* SnGeBi2Te5 (R3m), sulfur at the tellurium position (next to 6 Bi), 1/20 substitution: PET-MAD-S 1.6 (machine-learned potential) (remark: doubtful: it includes the strain energy of another functional's geometry) substitution energy -0.15 eV
* Ba2Pt4Ga3Sb (C222), palladium at the platinum position (site 1 of 3), 1/12 substitution: DFT (PBEsol) substitution energy 0.09 eV
* ilmenite-type ZnSnO3, hafnium at the zinc position, 1/8 substitution: MACE-MPA-0 (machine-learned potential) substitution energy -4.44 eV
* In6PAsSb4 (P1), Sn substituting for Sb (site 3 of 4), 1 in 8: DFT-LDA (remark: doubtful: it includes the strain energy of another functional's geometry) substitution energy 0.63 eV
* CV2 (P-3m1), rhenium at the vanadium position, 1/18 substitution: PET-OMAD-S (machine-learned potential) substitution energy 0.62 eV
* chalcopyrite AgInTe2, cadmium at the indium position, 1/8 substitution: hybrid DFT (HSE06) (remark: doubtful: it includes the strain energy of another functional's geometry) substitution energy 0.80 eV
* Zn7S4Se3 (R3), I substituting for Se, 1 in 6: DFT (r2SCAN) substitution energy 2.60 eV
* TaSi2 (P3112), ruthenium at the silicon position, 1/18 substitution: DFT (PBEsol) substitution energy 1.80 eV
* Li4TeO5 (P-1), Mg substituting for Li (site 2 of 5), 1 in 16: hybrid DFT (HSE06) substitution energy 0.61 eV
* half-Heusler ZrRuSb, germanium at the antimony position, 1/8 substitution: DFT (r2SCAN) substitution energy 1.03 eV
* MgZn2-type KAg2, hafnium at the potassium position, 1/12 substitution: MACE-MPA-0 (machine-learned potential) substitution energy 2.00 eV
* Y2Sc3In2N7 (R3m), zirconium at the scandium position (site 3 of 3), 1/9 substitution: DFT (PBEsol) (remark: doubtful: it relaxed to a cell whose proportions differ from the given one's by over 8%) substitution energy -0.04 eV
* AuCuInSn3 (P3m1), gallium at the tin position (site 4 of 6), 1/18 substitution: r²SCAN+SOC (remark: doubtful: it includes the strain energy of another functional's geometry) substitution energy -0.10 eV
* TiCoSi (P-62m), manganese at the titanium position, 1/9 substitution: PET-OMat-S (machine-learned potential) substitution energy 1.13 eV
* PaP2 (P4/nmm), yttrium at the protactinium position, 1/8 substitution: r²SCAN+SOC (remark: doubtful: it includes the strain energy of another functional's geometry) substitution energy -0.09 eV
* GdBi2O4Cl (P4/mmm), sulfur at the oxygen position, 1/16 substitution: TM (remark: doubtful: it includes the strain energy of another functional's geometry) substitution energy 3.79 eV